Simulation summary

## Cu4Ag3 (No. 146), palladium replacing copper (site 1 of 2), 1-in-16 replacement
r2SCAN results
substitution energy: -0.50 eV

## ZnNi3O7 (No. 148), nitrogen replacing oxygen (next to 3 Ni), 1-in-28 replacement
HSE06 results
calculated widest gap near the Fermi level: 1.958 eV
calculated gap between filled and empty levels: 1.958 eV
net spin moment of the cell: 1 μB
largest spin moment on one atom: 0.653 μB

## Cd7S4Se3 (No. 160), neutral vacant sulfur site (site 3 of 4), 42-atom supercell, referenced to the pure elements
PBEsol results
formation energy: 2.70 eV

## AlHfC2 (No. 123)
HSE06 results
density of states within about 0.2 eV of the Fermi level: 0.506 states/eV per atom
mean Fermi velocity: 4.850 10⁵ m/s

## Nb2Fe2O7 (No. 12)
r2SCAN results
lattice constant a: 6.600 Å
lattice constant b: 8.132 Å
lattice constant c: 5.619 Å
density: 4.630 g/cm³
mean distance to the nearest neighbour: 1.893 Å
β of the conventional cell: 103.1 °

## monoclinic silver carbonate
HSE06 results
remark: doubtful: it includes the strain energy of another functional's geometry
formation energy: -0.81 eV per atom
experimental value: formation enthalpy -506.14 kJ/mol, or -0.8743 eV/atom (298 K)

## (11-20) AlInPSb surface (No. 160), 6.3 Å thin film
HSE06 results
calculated smallest direct gap: 0.860 eV

## (100) PbPd2Ce2 surface (No. 127), 3.9 Å thin film
WC results
density of states within about 0.2 eV of the Fermi level: 5.109 states/eV per atom

## WV4Ti (No. 216)
rSCAN results
density of states within about 0.4 eV of the Fermi level: 1.382 states/eV per atom

## Cm3CdO4 (No. 221)
LDA+U+SOC results
remark: not the ground state; doubtful
calculated band gap: 0.00 eV

## BaAgGa3 (I4mm)
r2SCAN results
lattice constant a: 4.537 Å
lattice constant c: 11.18 Å

## NiAg5Cu6Sn4 (Pm), neutral Ag vacancy (site 4 of 5), 32-atom cell, from the pure elements
LDA results
remark: doubtful: it includes the strain energy of another functional's geometry
formation energy: 0.52 eV

## (100) NbRbFr2Te4 surface (No. 121), 9.2 Å thin film
PBEsol results
remark: doubtful: the cells may differ in a second way, such as a distortion that only some of them made, so their differences needn't come from the stated change
electron affinity: 3.61 eV

## (11-20) Al2TaTi3C2 surface (No. 156), 7.6 Å thin film
SG4 results
remark: doubtful: it includes the strain energy of another functional's geometry
surface energy: 2.89 J/m²

## CuZr5Sb3 (No. 193), neutral antimony-on-copper antisite defect, 36-atom supercell, referenced to the pure elements
HSE06 results
remark: doubtful: it includes the strain energy of another functional's geometry
formation energy: -0.93 eV

## Y2Se2Te (No. 71), iodine replacing tellurium, 1-in-7 replacement
HSE06 results
calculated widest gap near the Fermi level: 2.158 eV
calculated gap between filled and empty levels: 0.000 eV

## (010) RhIrLa2Mg4 surface (No. 38), 6.2 Å thin film
HSE12s results
work function: 3.26 eV

## B20 nickel monosilicide (No. 198), germanium replacing silicon, 1-in-16 replacement
LDA results
density of states within about 0.4 eV of the Fermi level: 0.371 states/eV per atom

## Sn2Ag5CuSb2 (No. 6)
PET-OMat-S (machine-learned potential) results
volume: 21.4 Å³ per atom

## (100) ZnRh2Y2 surface (No. 15), 19.1 Å thin film
r2SCAN results
calculated band gap: 0.00 eV

## GaAuSr4 (No. 123)
r2SCAN results
density of states within about 0.2 eV of the Fermi level: 0.872 states/eV per atom

## (100) Mo2WNb3 surface (No. 65), 6.8 Å thin film
r2SCAN results
calculated band gap: 0.00 eV

## Ba3CaMg4 (P4/mmm)
HSE06 results
density of states within about 0.4 eV of the Fermi level: 0.806 states/eV per atom

## indium arsenate (No. 63), lead replacing indium, 1-in-8 replacement
r2SCAN+rVV10 results
substitution energy: 2.75 eV

## Zr2S3 (No. 12), neutral vacant zirconium site (site 1 of 3), calculated in a cell of 30 atoms
HSE12 results
density of states within about 0.4 eV of the Fermi level: 0.289 states/eV per atom

## (100) MnTlLi2Br6 surface (No. 2), 15.6 Å thin film
HSE06 results
remark: doubtful: the cells may differ in a second way, such as a distortion that only some of them made, so their differences needn't come from the stated change
electron affinity: 6.37 eV

## Zn2CdMgSe4 (No. 156), neutral cadmium-on-magnesium antisite defect, 32-atom supercell, referenced to the pure elements
LDA results
remark: doubtful: it includes the strain energy of another functional's geometry
formation energy: 1.24 eV

## GaAlCuTi6 (No. 174)
r2SCAN+SOC results
calculated band gap: 0.00 eV

## Nb7Ta (No. 139), neutral tantalum-on-niobium antisite defect (site 1 of 3), calculated in a cell of 32 atoms
PBEsol+DMFT results
largest lasting moment of a d shell in the paramagnet: 0.146 μB
largest instantaneous moment of a d shell: 1.744 μB

## Al5GaAs3Sb3 (No. 6), neutral arsenic-on-aluminum antisite defect (site 3 of 5), 48-atom supercell, referenced to the pure elements
HSE06 results
formation energy: 2.29 eV

## U4N4I3Cl (No. 107)
SevenNet-l3i5 (machine-learned potential) results
formation energy: -1.46 eV per atom

## Hf2ZrVN4 (R3m), (11-20) surface, 6.3 Å film
HSE06 results
work function: 3.21 eV